Q: What does PBEsol give for a neutral Pt vacancy defect (VPt) in ZnPt3Ca2 in R-3m, No. 166 (24-atom cell)?
A: The density of states within about 0.4 eV of the Fermi level is 0.385 states/eV per atom.

Task: estimate the BEEF-vdW result for Br substituting for Se in Sc5SeS4 in R-3m (1 in 4).
Answer: density of states within about 0.4 eV of the Fermi level 0.572 states/eV per atom

Q: What does r2SCANh give for LiFeMoO4Cl in P21/m?
A: The calculated gap between filled and empty levels is 1.696 eV and the largest spin moment on one atom is 3.518 μB.

Q: What does HSE06 give for MgKRbH4 in I4mm, No. 107?
A: The lattice constant a is 4.089 Å, the lattice constant c is 13.96 Å, the density is 2.176 g/cm³, the mean distance to the nearest neighbour is 2.250 Å and the shortest distance between two atoms is 1.988 Å.

Q: What does r2SCAN give for Zr3Ti4As4 in Immm?
A: The density of states within about 0.4 eV of the Fermi level is 0.611 states/eV per atom.

Q: What does r2SCAN give for Zn on the In site (ZnIn) (site 5 of 5) in Al2In5N3As4 in R3m, No. 160 (1 in 15)?
A: The substitution energy is -0.25 eV.

Task: estimate the LDA result for Al on the Ge site (AlGe) in SnGeO3 in P21/c, No. 14 (1 in 8) (remark: doubtful: the moment doesn't fit the electron count, so bands are partly filled on this k-mesh).
Answer: calculated widest gap near the Fermi level 1.594 eV and calculated gap between filled and empty levels 0.000 eV

Q: What does GAM give for CrTi3Zr2N6 in P-1, No. 2?
A: The density of states within about 0.4 eV of the Fermi level is 0.464 states/eV per atom, the spin polarisation near the Fermi level is 4.68 % and the largest spin moment on one atom is 2.556 μB.